{"formula": "AgCu2In", "sg": "R-3m", "case": "at 4.5 GPa", "xc": "r2SCAN meta-GGA", "calculated band gap [eV]": 0.00}
{"formula": "InGa5AsSb5", "sg": "Cm, monoclinic", "xc": "r2SCAN meta-GGA", "formation energy [eV per atom]": -0.24}
{"formula": "Ga2AlPAs2", "sg": "I-4m2", "xc": "r2SCAN meta-GGA", "remark": "doubtful", "electron effective mass [electron masses]": 0.33}
{"formula": "ZrTiO4", "sg": "Cmmm, orthorhombic", "case": "under biaxial strain of +1.6% in the (100) plane", "xc": "PET-OMAD-S (machine-learned potential)", "energy relative to the unstrained cell [meV/atom]": 8.922, "mean in-plane stress, positive in tension [GPa]": 7.556}
{"formula": "GeSi2N4", "sg": "Pm, monoclinic", "case": "-3.6% (100) biaxial strain, out-of-plane dimension fixed", "xc": "GFN1-xTB (tight binding)", "electron effective mass [electron masses]": 1.21}
{"formula": "Lu2MnAl", "sg": "Pbcm", "xc": "DFT (PBE)", "formation energy [eV per atom]": -0.14}
{"formula": "Sc3AlN4", "sg": "P4/mmm, tetragonal", "case": "uniaxial [110] strain of +2.4%", "xc": "HSEsol", "calculated smallest direct gap [eV]": 1.016}
{"formula": "Na2ZnVO4", "sg": "P-6m2, hexagonal", "xc": "r2SCAN meta-GGA", "density of states within about 0.2 eV of the Fermi level [states/eV per atom]": 0.144}
{"formula": "C9Si7", "sg": "Pm, monoclinic", "xc": "PET-MAD-S 1.6 (machine-learned potential)", "volume [Å³ per atom]": 10.1}
{"formula": "In5AlP3As3", "sg": "P3m1, trigonal", "xc": "DFT-LDA", "calculated band gap [eV]": 0.17}
{"formula": "Ga5AlAs6", "sg": "Cm, monoclinic", "xc": "DFT (PBE)", "formation energy [eV per atom]": -0.37}
{"formula": "Mo4SSe7", "sg": "P3m1, trigonal", "case": "-1.5% (0001) biaxial strain, out-of-plane dimension fixed", "xc": "DFT-LDA", "hole mass (harmonic mean over directions) [m_e]": 1.142}
{"formula": "SbAlSe2Te", "case": "freestanding sheet, lattice fixed to that of SbScSe2Te", "xc": "r2SCAN meta-GGA", "calculated smallest direct gap [eV]": 1.065}
{"formula": "WSeTe", "sg": "P6_3mc, hexagonal", "xc": "r2SCAN meta-GGA", "calculated band gap [eV]": 0.80}
{"formula": "alpha-Si3N4", "sg": "P31c, trigonal", "case": "under biaxial strain of +1.6% in the (0001) plane", "xc": "vdW-DF-cx", "remark": "doubtful: it includes the strain energy of another functional's geometry", "energy relative to the unstrained cell [meV/atom]": -1.124}
{"formula": "PtNiGeSi", "sg": "Pm, monoclinic", "xc": "MACE-MPA-0 (machine-learned potential)", "volume [Å³ per atom]": 14.5}
{"formula": "LiBiPb2O6", "sg": "R3", "case": "-1.5% biaxial strain in the (0001) plane, other dimensions held", "xc": "HSE06@PBE", "remark": "doubtful: the step to a band edge, which was taken from another method's bands, may not hold here", "calculated band gap [eV]": 1.43}
{"formula": "Hf3ZrTi2N6", "sg": "P-1", "xc": "PET-OMat-S (machine-learned potential)", "lowest optical phonon at the zone centre (negative if imaginary) [cm⁻¹]": 105.1}
{"formula": "Sr2HfNbO6", "sg": "P4/mmm, tetragonal", "xc": "SevenNet-l3i5 (machine-learned potential)", "shear modulus (Hill average) [GPa]": 69.37, "Young's modulus (Hill average) [GPa]": 181.6, "elastic constant C11 [GPa]": 242.6, "elastic constant C12 [GPa]": 143.7, "elastic constant C13 [GPa]": 83.76, "elastic constant C33 [GPa]": 319.7}
{"formula": "Cu3AsP2Cl2", "sg": "Fmm2", "case": "at 3 GPa", "xc": "PET-OMAD-S (machine-learned potential)", "volume [Å³ per atom]": 18.0}
{"formula": "NaCa", "sg": "P4/mmm, tetragonal", "xc": "DFT (PBEsol)", "density [g/cm³]": 1.372, "mean distance to the nearest neighbour [Å]": 3.750, "lattice constant a [Å]": 3.843, "lattice constant c [Å]": 5.167, "mean distance from the Na site to its 12 nearest neighbours [Å]": 3.781}
{"formula": "Mo", "sg": "Im-3m, cubic", "case": "under biaxial strain of +0.75% in the (001) plane", "xc": "RPBE", "density of states within about 0.2 eV of the Fermi level [states/eV per atom]": 0.629, "mean Fermi velocity [10⁵ m/s]": 7.777}
{"formula": "Au5Pd3Sn8", "sg": "P-3m1, trigonal", "case": "under biaxial strain of -1.5% in the (0001) plane", "xc": "WC", "density of states within about 0.4 eV of the Fermi level [states/eV per atom]": 0.356}
{"formula": "Bi3Sb3SeS2Te6", "case": "freestanding sheet, biaxial strain ε_∥ = -1.6%", "xc": "HSE06@PBE", "calculated smallest direct gap [eV]": 1.388}